{"formula": "In2SeS", "sg": "No. 164", "xc": "SevenNet-0+D3(BJ) (machine-learned potential)", "elastic stiffness c44 [GPa]": 8.10, "Poisson's ratio νH in the Hill approximation": 0.326}